{"formula": "the reaction N2H4* → NH2NH* + H* on Mo(110) precovered with 1.7 PhEt per nm²", "case": "1.75 nm² cell, PhEt: ethylbenzene", "xc": "optB88-vdW//rev-vdW-DF2", "remark": "not checked against measurements; the search may have missed a lower arrangement of the layer", "reaction energy with each species adsorbed separately [eV]": -1.42}
{"formula": "Al(CH₃)* + H* → Al* + CH₄* on the Ru(101̄1) surface", "xc": "r2SCAN+rVV10//rev-vdW-DF2", "remark": "this method puts whole depositions too far uphill", "reaction energy with each species adsorbed separately [eV]": 0.56}